PBEsol predicts that B2 Co1 Ir1 Sr1 in I-4m2 has a volume of 14.7 Å³ per atom. LDA predicts that Ta3Pt in Pm-3n has a volume of 16.5 Å³ per atom. r2SCAN gives Ba5 Nb2 O15 Ta2 in P3m1 a volume of 14.4 Å³ per atom. r2SCAN predicts that Co3 Ni1 Sn6 Y1 in Cm has a volume of 18.9 Å³ per atom. vdW-DF2 predicts that Ba1 Ca1 N1 Sb1 Sr1 in Pmmm has a volume of 30.2 Å³ per atom. PBEsol predicts that Ni1 Ru1 Si1 in Pnma has a volume of 11.8 Å³ per atom. r2SCAN predicts that SrCaPdGa in Amm2 has a volume of 27.7 Å³ per atom. PBEsol predicts that Al1 As5 B1 Ga3 in Cm has a volume of 20.6 Å³ per atom. MACE-MPA-0 (machine-learned potential) gives Al6 As5 Se1 in C2/m a volume of 18.5 Å³ per atom. PBEsol predicts that As3 B1 Ga2 in I-4m2 has a volume of 19.3 Å³ per atom. PBEsol predicts that O4 Si1 Sr2 in Fddd has a volume of 14.9 Å³ per atom. PBEsol gives Li5RuO4 in C2/m a volume of 10.0 Å³ per atom. SOGGA predicts that Pd8 Sc1 in C2/m has a volume of 14.7 Å³ per atom. r2SCAN gives Ag2 Co3 Cu2 in R3m a volume of 13.0 Å³ per atom. MACE-MPA-0+D3(BJ) (machine-learned potential) predicts that Ba2 Sn1 Zn1 in Fm-3m has a volume of 35.0 Å³ per atom. MACE-MPA-0 (machine-learned potential) gives Ag2 Cu2 Eu1 Ge4 Sr1 in C222 a volume of 20.3 Å³ per atom. PET-OMat-S (machine-learned potential) gives P1 Pt1 Tm1 in P-6m2 a volume of 18.6 Å³ per atom. r²SCAN+rVV10 predicts that gamma′-NbCo3 has a volume of 11.6 Å³ per atom. r2SCAN gives Au6In5Bi in R32 a volume of 22.9 Å³ per atom. PET-OMat-S (machine-learned potential) gives C5 Hf1 Zr4 in I4/mmm a volume of 13.0 Å³ per atom. r2SCAN predicts that Ge2 Si1 in Cmc21 has a volume of 21.8 Å³ per atom. PBEsol gives Fe4 Ni1 Pt5 in P4/mmm a volume of 13.3 Å³ per atom. rev-vdW-DF2 gives Pb1 Se1 Sn4 Te4 in I4/mmm a volume of 33.1 Å³ per atom. PBEsol gives Na1 Rh1 S2 in P-3m1 a volume of 17.5 Å³ per atom.